Pt in Fm-3m, kink in the A step (close-packed, with a square microfacet) on the (111) surface, unreconstructed, from the vicinal (15 13 23) surface with kinks 12.5 Å apart and terraces 9.1 Å wide
functional: RPBE on rescaled PBEsol geometries
remark: the same calculation in r2SCAN+rVV10 missed its lab check
estimated mean separation of thermally excited kinks (25 °C, independent-kink approximation): 24 nm
estimated mean separation of thermally excited kinks (200 °C, independent-kink approximation): 3.8 nm
estimated mean separation of thermally excited kinks (400 °C, independent-kink approximation): 1.6 nm